First-principles data

PET-MAD-S 1.6 (machine-learned potential) run on Zr₂WSiGe (Pmc2₁), 2 + 2 superlattice finished: bulk modulus = 151 GPa
GGA-PBEsol run on CaAsH (R3m) finished: bulk modulus = 43 GPa
GGA-PBEsol run on Ti₂TaNbBi₂ (P2₁/m), 2 + 2 superlattice finished: bulk modulus = 133 GPa
GGA-PBEsol run on Ni₂Sn₃ (P3̄m1) finished: bulk modulus = 95 GPa
PET-OMat-S (machine-learned potential) run on TaTiIr₂Rh₂Zn₂ (P4̄m2), 1 + 1 superlattice finished: bulk modulus = 214 GPa
SevenNet-0 (machine-learned potential) run on NbIrCo₂ (Ama2) finished: bulk modulus = 217 GPa
HSE06 run on Zr₂PdAuGa₂ (P3̄m1), 2 + 2 superlattice finished: bulk modulus = 133 GPa
PET-OMat-S (machine-learned potential) run on SnGeSi2C2 (Pmm2), 2 + 2 superlattice finished: bulk modulus = 112 GPa